Relaxed structures from a DFT study of Si on C's site near the interface of SiO2 on the polar faces of 4H-SiC (model 3)

They can include metastable forms and reference structures, such as a clean host or a free molecule. Learned potentials proposed many of the starting structures, and made any amorphous part.

A periodic cell (C90H8O62Si120, charge +4), relaxed in r2SCAN:
280
Lattice="11.0972 0 0 -0.4268 11.089 0 -0.2774 0.1456 26.3739" pbc="T T T"
Si 8.128 0.8 0.372
C 7.149 3.735 0.608
C 4.119 4.512 0.613
C 3.287 7.487 0.555
C 5.476 9.636 0.592
C 0.133 0.067 0.723
C 4.979 1.538 0.694
C 1.98 2.202 0.742
C 10.23 3.104 0.721
C 1.192 5.269 0.735
C 6.328 6.723 0.722
C 8.583 9.011 0.739
C 9.317 5.995 0.754
C 0.351 8.192 0.772
C 2.442 10.412 0.801
Si 10.013 1.366 1.342
Si 3.701 2.804 1.266
Si 8.867 4.262 1.29
Si 5.837 5.003 1.281
Si 2.883 5.778 1.27
Si 8.027 7.201 1.333
Si 4.99 7.937 1.255
Si 2.046 8.664 1.349
Si 4.187 10.887 1.273
Si 6.569 2.146 1.4
Si 0.786 3.578 1.351
Si -0.088 6.485 1.355
Si 10.274 9.483 1.403
Si 7.073 10.028 1.407
Si 1.687 0.559 1.615
C 9.779 1.305 3.225
C 6.729 2.039 3.232
C 3.737 2.779 3.179
C 0.778 3.522 3.234
C 8.869 4.253 3.186
C 5.878 4.991 3.173
C 2.901 5.751 3.179
C -0.083 6.478 3.238
C 8.032 7.234 3.21
C 5.025 7.957 3.166
C 2.056 8.681 3.241
C 7.179 10.149 3.245
C 4.186 10.897 3.186
C 10.199 9.447 3.27
C 1.642 0.558 3.403
Si 8.466 2.533 3.834
Si 2.477 4.03 3.847
Si 7.593 5.487 3.827
Si 4.596 6.235 3.823
Si 6.304 0.299 3.854
Si 3.365 1.06 3.894
Si 0.355 1.818 3.931
Si 5.435 3.29 3.852
Si 10.581 4.757 3.854
Si 1.624 6.963 3.868
Si 9.744 7.714 3.87
Si 6.727 8.422 3.864
Si 3.755 9.176 3.852
Si 0.79 9.901 3.942
Si 8.905 10.666 3.862
C 6.316 0.301 5.738
C 8.453 2.525 5.728
C 5.454 3.274 5.733
C 2.479 4.016 5.742
C 10.585 4.752 5.748
C 7.593 5.487 5.723
C 4.603 6.229 5.721
C 6.733 8.431 5.746
C 3.755 9.182 5.749
C 3.348 1.056 5.775
C 0.346 1.802 5.798
C 1.624 6.964 5.76
C 9.732 7.708 5.761
C 0.777 9.914 5.814
C 8.882 10.66 5.754
Si 1.63 0.562 6.414
Si 9.731 1.296 6.383
Si 6.741 2.031 6.351
Si 3.754 2.784 6.381
Si 0.774 3.53 6.395
Si 8.88 4.255 6.356
Si 5.882 5.001 6.355
Si 2.903 5.735 6.379
Si -0.081 6.477 6.388
Si 8.025 7.208 6.37
Si 5.026 7.944 6.376
Si 2.056 8.679 6.411
Si 10.159 9.427 6.41
Si 7.173 10.155 6.371
Si 4.187 10.899 6.386
C 6.73 2.028 8.232
C 8.881 4.259 8.239
C 5.872 4.998 8.24
C 1.616 0.565 8.304
C 9.726 1.29 8.259
C 3.742 2.784 8.259
C 0.771 3.527 8.282
C 2.893 5.737 8.27
C -0.081 6.486 8.28
C 8.024 7.211 8.254
C 5.018 7.941 8.263
C 2.045 8.685 8.3
C 10.155 9.43 8.302
C 7.167 10.148 8.258
C 4.173 10.9 8.267
Si 7.168 3.76 8.841
Si 11.001 0.064 8.94
Si 8.02 0.787 8.869
Si 5.015 1.541 8.879
Si 2.052 2.291 8.933
Si 10.158 3.011 8.884
Si 4.164 4.497 8.9
Si 1.194 5.25 8.925
Si 9.314 5.987 8.891
Si 6.321 6.72 8.88
Si 3.317 7.446 8.934
Si 8.457 8.921 8.928
Si 5.456 9.661 8.892
Si 2.468 10.408 8.926
Si 0.342 8.204 8.955
C 8.002 0.779 10.739
C 7.16 3.768 10.703
C -0.115 0.076 10.847
C 4.992 1.547 10.761
C 2.045 2.303 10.837
C 10.149 3.003 10.762
C 4.145 4.504 10.791
C 1.177 5.257 10.822
C 9.321 5.996 10.776
C 6.32 6.728 10.756
C 3.296 7.446 10.84
C 8.458 8.914 10.839
C 5.441 9.658 10.773
C 2.451 10.419 10.814
C 0.336 8.223 10.873
Si 6.716 2.04 11.299
Si 8.87 4.266 11.329
Si 5.868 5.004 11.329
Si 9.657 1.31 11.449
Si 0.733 3.537 11.437
Si 5.015 7.934 11.415
Si 7.146 10.15 11.403
Si 4.161 10.906 11.405
Si 1.599 0.579 11.462
Si 3.757 2.798 11.494
Si 2.867 5.721 11.503
Si -0.09 6.497 11.493
Si 8.017 7.175 11.462
Si 2.044 8.717 11.515
Si 10.142 9.454 11.541
C 6.717 2.006 13.105
C 8.907 4.26 13.145
C 5.86 4.997 13.14
C 1.602 0.604 13.335
C 0.707 3.533 13.305
C 5.025 7.886 13.28
C 7.138 10.112 13.267
C 4.182 10.891 13.274
C 9.611 1.308 13.363
C 2.863 5.687 13.45
C -0.061 6.501 13.407
C 8.032 7.116 13.383
C 2.078 8.739 13.435
C 3.796 2.793 13.462
C 10.152 9.474 13.49
Si 6.306 0.339 13.782
Si 3.351 1.037 13.949
Si 0.231 1.818 13.878
Si 8.265 2.68 13.902
Si 5.641 3.316 13.926
Si 10.503 4.778 13.929
Si 7.527 5.28 13.925
Si 4.625 6.15 13.908
Si 6.728 8.364 13.881
Si 3.846 9.178 13.995
Si 8.762 10.676 14.031
Si 2.381 3.935 14.08
Si 1.651 7.023 14.074
Si 9.71 7.703 14.059
Si 0.797 10.014 14.1
C 7.152 3.751 15.138
O 6.404 0.538 15.384
O 0.077 1.898 15.48
O 10.159 4.816 15.536
O 4.85 5.924 15.503
H 9.694 7.674 15.538
O 6.687 8.253 15.495
O 3.415 0.843 15.559
O 4.22 9.162 15.609
O 8.43 10.691 15.646
O 2.044 3.652 15.692
O 1.798 7.247 15.688
O 0.993 10.266 15.728
H 7.155 3.743 16.224
Si 5.53 8.75 16.531
Si 7.071 11.114 16.463
Si 2.385 0.18 16.627
Si 1.006 2.67 16.56
Si 10.481 4.895 17.131
Si 4.679 6.039 17.112
Si 1.845 6.78 17.252
O 6.285 9.959 17.298
O 7.823 1.279 17.391
O 1.7 1.466 17.355
O 0.536 5.929 17.443
O 0.007 3.46 17.544
O 3.136 5.859 17.489
O 5.167 7.536 17.521
O 5.482 4.866 17.844
O 2.691 10.53 17.834
O 9.292 5.472 18.055
O 1.812 7.857 18.447
Si 7.539 1.672 18.912
O 7.003 3.182 19.049
Si 5.686 4.098 19.256
O 10.479 7.635 19.429
Si 9.571 6.277 19.468
Si 2.521 10.537 19.45
O 6.471 0.661 19.613
O 8.964 1.521 19.661
O 4.418 3.181 19.67
Si 0.868 8.222 19.732
O 1.094 9.835 19.845
O 3.759 9.605 19.926
O 8.113 6.716 19.969
O 3.023 0.937 20.095
O 5.965 5.197 20.404
O 10.313 5.199 20.438
O 5.794 7.85 20.411
Si 3.821 2.167 20.797
Si 6.721 6.58 20.753
Si 4.723 8.901 21.002
Si 6.25 0.544 21.221
O 1.321 7.621 21.183
Si 9.09 1.548 21.254
O 5.043 1.519 21.66
O 9.479 3.01 21.746
O 5.564 10.111 21.699
O 10.205 0.489 21.767
O 2.905 3.005 21.835
Si 10.277 4.399 21.834
O 7.633 1.1 21.9
O 3.799 8.084 22.042
O 2.763 5.661 22.082
O 7.076 6.53 22.342
Si 2.447 7.239 22.273
O 0.635 4.138 22.458
Si 2.233 4.234 22.629
O 9.433 5.27 22.888
O 8.98 9.521 23.209
Si 9.638 10.994 23.247
Si 8.139 6.01 23.42
O 2.026 7.542 23.862
O 9.004 0.778 24.097
O -0.066 11.14 24.057
O 2.583 4.224 24.243
O 7.221 2.616 24.259
O 8.727 7.241 24.28
Si 8.196 8.728 24.368
O 5.752 11.185 24.361
Si 7.488 1.068 24.535
O 6.588 8.77 24.502
O 7.406 5.17 24.575
O 4.01 9.044 24.623
O 5.112 3.894 24.66
O 4.127 6.347 24.76
Si 3.204 7.68 24.998
Si 6.659 3.87 25.091
Si 3.842 4.778 25.097
Si 5.391 9.732 25.054
Si 0.887 0.431 25.517
O 1.416 2.01 25.724
O 8.709 9.37 25.774
O 1.81 10.591 25.756
H 4.728 1.719 25.972
H 9.997 3.216 25.997
H 0.859 5.39 26.01
H 9.07 6.173 26.037
H 6.084 6.85 26.001
H 0.062 8.352 26.048

A periodic cell (C90H8O62Si120), relaxed in r2SCAN:
280
Lattice="11.0972 0 0 -0.4268 11.089 0 -0.2774 0.1456 26.3739" pbc="T T T"
Si 8.147 0.742 0.499
C 3.307 7.493 0.54
C 7.126 3.832 0.615
C 4.127 4.525 0.61
C 8.553 8.843 0.56
C 5.486 9.685 0.583
C 0.17 0.064 0.657
C 4.962 1.576 0.688
C 10.234 3.087 0.723
C 1.207 5.26 0.738
C 6.331 6.753 0.721
C 0.381 8.169 0.72
C 1.996 2.236 0.809
C 9.339 5.939 0.773
C 2.484 10.426 0.804
Si 5.021 7.978 1.226
Si 10.232 9.438 1.23
Si 10.056 1.343 1.326
Si 6.628 2.155 1.271
Si 3.719 2.803 1.276
Si 8.876 4.235 1.289
Si 5.859 5.036 1.27
Si 2.899 5.777 1.258
Si -0.072 6.465 1.341
Si 8.072 7.177 1.293
Si 2.067 8.671 1.317
Si 4.23 10.918 1.271
Si 0.789 3.565 1.36
Si 7.185 9.93 1.363
Si 1.707 0.546 1.6
C 9.804 1.292 3.219
C 6.757 2.03 3.171
C 3.755 2.782 3.187
C 0.786 3.522 3.244
C 8.882 4.236 3.188
C 5.886 4.992 3.169
C 2.913 5.75 3.169
C -0.069 6.471 3.226
C 8.042 7.205 3.192
C 5.035 7.958 3.152
C 2.067 8.678 3.214
C 10.187 9.429 3.162
C 7.196 10.105 3.235
C 4.202 10.901 3.181
C 1.651 0.55 3.39
Si 6.343 0.289 3.805
Si 8.477 2.513 3.807
Si 5.471 3.27 3.819
Si 2.493 4.026 3.838
Si 10.59 4.75 3.848
Si 7.606 5.475 3.812
Si 4.612 6.234 3.807
Si 1.637 6.96 3.848
Si 9.746 7.706 3.83
Si 6.747 8.405 3.847
Si 3.771 9.178 3.832
Si 8.914 10.645 3.821
Si 3.381 1.056 3.88
Si 0.368 1.809 3.922
Si 0.78 9.888 3.886
C 6.337 0.294 5.711
C 8.468 2.513 5.713
C 5.475 3.263 5.715
C 2.493 4.013 5.736
C 10.597 4.748 5.743
C 7.607 5.476 5.715
C 4.615 6.225 5.712
C 1.637 6.96 5.745
C 9.744 7.705 5.735
C 6.744 8.416 5.738
C 3.766 9.177 5.734
C 8.901 10.647 5.728
C 3.361 1.049 5.764
C 0.362 1.797 5.791
C 0.779 9.903 5.776
Si 6.757 2.022 6.335
Si 8.89 4.245 6.344
Si 5.895 4.992 6.339
Si 7.188 10.146 6.348
Si 1.642 0.552 6.394
Si 9.744 1.284 6.364
Si 3.772 2.78 6.365
Si 0.787 3.526 6.384
Si 2.916 5.734 6.367
Si -0.072 6.476 6.371
Si 8.036 7.199 6.355
Si 5.038 7.939 6.364
Si 2.064 8.678 6.388
Si 10.168 9.418 6.389
Si 4.206 10.896 6.366
C 9.741 1.281 8.246
C 6.748 2.02 8.222
C 3.76 2.777 8.247
C 8.895 4.25 8.23
C 5.888 4.991 8.228
C 8.041 7.204 8.243
C 7.184 10.143 8.243
C 1.632 0.553 8.289
C 0.786 3.521 8.272
C 2.908 5.732 8.26
C -0.067 6.481 8.267
C 5.033 7.938 8.255
C 2.058 8.682 8.285
C 10.169 9.423 8.287
C 4.192 10.894 8.254
Si 7.179 3.755 8.83
Si -0.084 0.059 8.921
Si 8.034 0.783 8.856
Si 5.031 1.539 8.866
Si 2.065 2.286 8.912
Si 10.169 3.005 8.869
Si 4.177 4.495 8.884
Si 1.205 5.247 8.909
Si 9.324 5.982 8.876
Si 6.333 6.716 8.864
Si 3.33 7.446 8.918
Si 0.352 8.202 8.937
Si 8.467 8.919 8.912
Si 5.472 9.66 8.881
Si 2.486 10.405 8.911
C 8.023 0.772 10.733
C 7.179 3.757 10.697
C 6.338 6.718 10.746
C -0.094 0.068 10.836
C 5.016 1.538 10.753
C 2.065 2.293 10.823
C 10.167 2.996 10.751
C 4.166 4.495 10.781
C 1.197 5.249 10.812
C 9.338 5.987 10.764
C 3.318 7.439 10.832
C 8.473 8.911 10.833
C 5.466 9.653 10.772
C 2.478 10.411 10.808
C 0.354 8.216 10.864
Si 6.742 2.024 11.287
Si 8.898 4.25 11.31
Si 5.894 4.99 11.312
Si 1.626 0.564 11.435
Si 9.686 1.296 11.427
Si 0.758 3.522 11.41
Si 8.043 7.164 11.438
Si 5.043 7.92 11.398
Si 7.174 10.144 11.398
Si 4.194 10.896 11.394
Si 3.781 2.783 11.466
Si 2.892 5.71 11.479
Si -0.067 6.484 11.467
Si 2.068 8.703 11.492
Si 10.164 9.444 11.517
C 6.734 2.004 13.1
C 8.92 4.262 13.132
C 5.874 4.994 13.131
C 1.622 0.597 13.319
C 0.726 3.528 13.293
C 5.044 7.883 13.278
C 7.155 10.121 13.283
C 4.21 10.892 13.281
C 9.63 1.308 13.356
C 2.883 5.687 13.446
C -0.047 6.495 13.393
C 8.044 7.119 13.368
C 2.095 8.731 13.429
C 3.809 2.789 13.451
C 10.163 9.472 13.488
Si 6.34 0.346 13.797
Si 0.257 1.805 13.841
Si 3.376 1.03 13.918
Si 8.302 2.663 13.865
Si 5.666 3.307 13.897
Si 10.526 4.765 13.893
Si 7.555 5.273 13.887
Si 4.651 6.138 13.89
Si 6.756 8.358 13.857
Si 2.405 3.924 14.044
Si 1.666 7.007 14.046
Si 9.73 7.692 14.024
Si 3.869 9.169 13.967
Si 8.788 10.68 14.027
Si 0.816 10.002 14.063
C 7.182 3.736 15.118
O 6.46 0.587 15.418
O 3.432 0.842 15.542
O 0.11 1.878 15.455
O 10.203 4.813 15.524
O 4.866 5.898 15.508
H 9.714 7.657 15.507
O 6.714 8.247 15.484
O 4.233 9.151 15.6
O 2.068 3.65 15.679
O 1.787 7.218 15.685
O 1.005 10.255 15.708
O 8.457 10.733 15.669
H 7.187 3.729 16.204
Si 1.033 2.659 16.522
Si 5.55 8.739 16.499
Si 7.101 11.125 16.505
Si 2.394 0.172 16.585
Si 10.504 4.869 17.113
Si 4.699 6.03 17.108
Si 1.849 6.762 17.239
O 1.721 1.457 17.336
O 6.289 9.945 17.292
O 0.027 3.43 17.525
O 0.558 5.891 17.482
O 3.156 5.868 17.503
O 5.193 7.528 17.507
O 7.848 1.165 17.608
O 2.687 10.513 17.807
O 5.477 4.877 17.919
O 9.312 5.421 18.062
O 1.797 7.834 18.451
Si 7.484 1.603 19.109
O 6.956 3.131 19.132
Si 5.674 4.1 19.328
O 10.456 7.598 19.42
Si 2.471 10.527 19.411
Si 9.56 6.231 19.475
Si 0.837 8.209 19.719
O 6.324 0.664 19.78
O 4.386 3.202 19.755
O 1.041 9.829 19.793
O 3.692 9.592 19.936
O 2.95 0.941 20.037
O 8.093 6.681 19.952
O 8.759 1.401 20.053
O 5.774 7.843 20.369
O 5.978 5.191 20.489
O 10.283 5.177 20.483
Si 3.684 2.172 20.804
Si 6.723 6.603 20.79
Si 4.657 8.835 20.981
O 1.265 7.662 21.198
Si 6.013 0.49 21.355
Si 9.048 1.458 21.66
O 10.122 0.169 21.764
O 4.81 1.471 21.755
O 2.712 2.999 21.789
O 9.402 3.039 21.8
O 5.431 10.036 21.755
Si 10.179 4.44 21.923
O 3.765 7.967 21.985
O 2.616 5.635 22.063
O 7.345 1.043 22.215
Si 2.376 7.219 22.29
O 7.091 6.695 22.366
O 0.519 4.147 22.59
Si 2.126 4.222 22.674
O 9.396 5.462 22.893
Si 9.761 11.09 23.383
O 9.122 1.262 23.536
Si 8.119 6.211 23.514
O 2.016 7.566 23.868
O 0.527 0.378 23.989
Si 7.419 1.057 24.04
O 9.221 9.767 24.098
O 5.951 0.213 24.233
O 2.595 4.208 24.237
O 7.228 2.594 24.444
O 7.394 5.2 24.52
O 8.643 7.408 24.457
O 5.13 3.929 24.63
O 4.048 9.032 24.581
O 6.646 8.982 24.591
O 4.1 6.34 24.713
Si 3.227 7.696 25.005
Si 8.2 8.871 25.034
Si 6.666 3.92 25.137
Si 3.852 4.777 25.11
Si 5.356 9.868 25.053
O 8.067 0.309 25.36
Si 0.989 0.541 25.522
O 1.488 2.097 25.747
O 1.866 10.637 25.734
H 4.689 1.711 25.964
H 9.998 3.21 26
H 0.871 5.368 26.014
H 6.08 6.874 26
H 0.14 8.265 25.995
H 9.097 6.106 26.058

A periodic cell (C90H8O62Si120, charge +1, net moment 1 μB), relaxed in r2SCAN:
280
Lattice="11.0972 0 0 -0.4268 11.089 0 -0.2774 0.1456 26.3739" pbc="T T T"
Si 8.127 0.793 0.485
C 3.315 7.496 0.536
C 7.115 3.833 0.612
C 4.118 4.525 0.608
C 8.569 8.848 0.557
C 5.524 9.726 0.577
C 0.174 0.043 0.657
C 4.947 1.579 0.685
C 10.184 3.032 0.718
C 1.191 5.237 0.73
C 6.333 6.756 0.716
C 0.389 8.153 0.716
C 1.984 2.226 0.805
C 9.339 5.928 0.765
C 2.489 10.418 0.796
Si 5.026 7.978 1.232
Si 10.252 9.418 1.243
Si 6.589 2.178 1.291
Si 3.704 2.809 1.279
Si 8.857 4.228 1.294
Si 5.844 5.039 1.272
Si 2.89 5.77 1.257
Si -0.072 6.453 1.342
Si 8.072 7.16 1.3
Si 2.072 8.664 1.319
Si 4.228 10.926 1.278
Si 10.089 1.288 1.372
Si 0.771 3.542 1.362
Si 7.214 9.88 1.369
Si 1.718 0.537 1.602
C 5.038 7.964 3.147
C 9.803 1.281 3.228
C 6.75 2.034 3.173
C 3.75 2.782 3.185
C 0.777 3.515 3.239
C 8.877 4.233 3.186
C 5.881 4.995 3.166
C 2.909 5.75 3.164
C -0.07 6.465 3.222
C 8.044 7.204 3.189
C 2.069 8.676 3.212
C 10.193 9.421 3.165
C 7.21 10.122 3.21
C 4.202 10.901 3.179
C 1.652 0.545 3.388
Si 6.336 0.295 3.81
Si 8.472 2.515 3.816
Si 5.461 3.276 3.828
Si 2.488 4.026 3.841
Si 7.601 5.472 3.818
Si 4.608 6.234 3.81
Si 9.751 7.7 3.838
Si 6.748 8.401 3.846
Si 3.768 9.179 3.837
Si 8.927 10.635 3.84
Si 3.38 1.058 3.887
Si 0.375 1.806 3.934
Si 10.587 4.747 3.853
Si 1.635 6.958 3.853
Si 0.786 9.883 3.894
C 6.338 0.294 5.706
C 8.467 2.512 5.712
C 5.472 3.264 5.715
C 2.49 4.013 5.733
C 10.595 4.746 5.742
C 7.605 5.477 5.713
C 4.614 6.227 5.708
C 1.635 6.96 5.743
C 9.745 7.703 5.734
C 6.746 8.422 5.728
C 3.765 9.178 5.732
C 8.901 10.644 5.731
C 3.36 1.049 5.764
C 0.361 1.795 5.793
C 0.779 9.902 5.777
Si 6.755 2.023 6.34
Si 8.889 4.246 6.35
Si 5.893 4.993 6.345
Si 1.642 0.55 6.402
Si 9.743 1.284 6.372
Si 3.769 2.781 6.37
Si 0.786 3.526 6.391
Si 2.914 5.734 6.371
Si -0.071 6.474 6.377
Si 8.037 7.2 6.357
Si 5.036 7.941 6.366
Si 2.063 8.676 6.394
Si 10.17 9.415 6.398
Si 7.187 10.148 6.356
Si 4.205 10.896 6.371
C 9.74 1.281 8.245
C 6.746 2.02 8.219
C 3.759 2.777 8.246
C 8.894 4.25 8.228
C 5.886 4.991 8.227
C 8.039 7.206 8.239
C 7.183 10.143 8.242
C 1.631 0.553 8.289
C 0.785 3.52 8.272
C 2.907 5.732 8.258
C -0.067 6.481 8.266
C 5.034 7.938 8.251
C 2.058 8.681 8.284
C 10.169 9.422 8.287
C 4.192 10.894 8.252
Si 7.178 3.756 8.833
Si -0.084 0.059 8.927
Si 8.032 0.784 8.86
Si 5.029 1.539 8.87
Si 2.064 2.286 8.918
Si 10.168 3.006 8.873
Si 4.176 4.496 8.888
Si 1.204 5.247 8.913
Si 9.323 5.982 8.879
Si 6.332 6.717 8.867
Si 3.33 7.445 8.921
Si 0.352 8.201 8.942
Si 8.467 8.919 8.917
Si 5.471 9.661 8.884
Si 2.485 10.405 8.914
C 8.022 0.772 10.732
C 7.179 3.758 10.696
C 6.337 6.719 10.745
C -0.095 0.069 10.836
C 5.015 1.538 10.752
C 2.064 2.293 10.822
C 10.166 2.996 10.75
C 4.165 4.495 10.78
C 1.196 5.249 10.812
C 9.337 5.988 10.763
C 3.318 7.44 10.83
C 8.473 8.911 10.831
C 5.465 9.653 10.77
C 2.477 10.411 10.807
C 0.354 8.216 10.864
Si 6.741 2.025 11.289
Si 8.897 4.25 11.312
Si 5.893 4.99 11.314
Si 1.625 0.564 11.438
Si 9.685 1.296 11.43
Si 0.758 3.522 11.413
Si 8.042 7.164 11.441
Si 5.042 7.921 11.4
Si 7.173 10.143 11.4
Si 4.193 10.896 11.396
Si 3.78 2.784 11.469
Si 2.892 5.71 11.482
Si -0.068 6.484 11.47
Si 2.068 8.703 11.495
Si 10.164 9.444 11.52
C 6.734 2.004 13.099
C 8.92 4.262 13.132
C 5.873 4.995 13.131
C 1.621 0.597 13.318
C 0.725 3.529 13.292
C 5.044 7.884 13.277
C 7.155 10.121 13.28
C 4.209 10.892 13.279
C 9.63 1.309 13.356
C 3.809 2.789 13.449
C 2.883 5.687 13.444
C -0.047 6.495 13.392
C 8.044 7.119 13.368
C 2.095 8.732 13.428
C 10.163 9.472 13.487
Si 6.338 0.346 13.794
Si 0.256 1.806 13.843
Si 3.375 1.031 13.918
Si 8.301 2.663 13.866
Si 5.666 3.308 13.898
Si 10.525 4.766 13.895
Si 7.554 5.273 13.889
Si 4.65 6.139 13.891
Si 6.755 8.359 13.858
Si 2.405 3.925 14.044
Si 1.666 7.008 14.047
Si 9.73 7.693 14.025
Si 3.868 9.17 13.968
Si 8.788 10.68 14.026
Si 0.816 10.002 14.064
C 7.181 3.736 15.117
O 6.455 0.584 15.413
O 3.432 0.843 15.541
O 0.109 1.882 15.456
O 10.203 4.815 15.524
O 4.866 5.899 15.508
H 9.713 7.659 15.508
O 6.713 8.25 15.484
O 4.232 9.153 15.599
O 2.069 3.651 15.678
O 1.79 7.219 15.684
O 1.005 10.255 15.708
O 8.455 10.732 15.666
H 7.186 3.729 16.204
Si 1.034 2.661 16.523
Si 5.549 8.742 16.5
Si 7.099 11.125 16.498
Si 2.394 0.173 16.584
Si 10.506 4.872 17.112
Si 4.698 6.033 17.108
Si 1.851 6.763 17.239
O 1.721 1.458 17.336
O 6.288 9.948 17.292
O 0.032 3.436 17.527
O 0.553 5.903 17.482
O 3.155 5.866 17.503
O 5.19 7.532 17.507
O 7.842 1.178 17.59
O 2.687 10.517 17.808
O 5.481 4.883 17.92
O 9.313 5.421 18.064
O 1.804 7.838 18.452
Si 7.482 1.609 19.089
O 6.961 3.138 19.14
Si 5.677 4.107 19.327
O 10.46 7.602 19.423
Si 2.469 10.535 19.41
Si 9.558 6.239 19.469
Si 0.841 8.212 19.715
O 6.327 0.668 19.768
O 4.39 3.211 19.758
O 1.043 9.832 19.799
O 8.093 6.698 19.943
O 3.695 9.609 19.944
O 2.949 0.949 20.039
O 8.764 1.391 20.026
O 5.772 7.852 20.367
O 5.984 5.197 20.492
O 10.265 5.188 20.495
Si 3.687 2.179 20.801
Si 6.724 6.613 20.778
Si 4.661 8.848 20.979
O 1.271 7.663 21.197
Si 6.014 0.497 21.339
Si 9.054 1.448 21.623
O 10.113 0.153 21.759
O 4.816 1.477 21.753
O 2.717 3.003 21.796
O 9.434 3.013 21.794
O 5.444 10.046 21.756
Si 10.179 4.432 21.919
O 3.773 7.986 21.996
O 2.636 5.643 22.069
O 7.354 1.059 22.201
Si 2.386 7.227 22.282
O 7.098 6.71 22.358
O 0.523 4.167 22.588
Si 2.129 4.231 22.667
O 9.368 5.407 22.918
Si 9.765 11.085 23.374
O 9.123 1.246 23.548
Si 8.107 6.202 23.505
O 2.028 7.571 23.869
O 0.531 0.373 23.981
Si 7.433 1.079 24.012
O 9.236 9.773 24.12
O 5.979 0.224 24.231
O 2.582 4.215 24.241
O 7.246 2.612 24.441
O 7.344 5.234 24.531
O 8.658 7.394 24.451
O 5.113 3.903 24.636
O 4.067 9.035 24.596
O 6.671 8.999 24.596
O 4.115 6.338 24.719
Si 3.237 7.693 24.997
Si 8.223 8.851 25.022
Si 5.373 9.877 25.037
Si 6.651 3.927 25.126
Si 3.844 4.774 25.103
O 8.069 0.358 25.384
Si 0.995 0.533 25.509
O 1.48 2.09 25.746
O 1.871 10.631 25.73
H 4.683 1.72 25.961
H 9.966 3.156 25.995
H 0.859 5.352 26.006
H 9.096 6.094 26.05
H 6.082 6.873 25.995
H 0.145 8.255 25.992
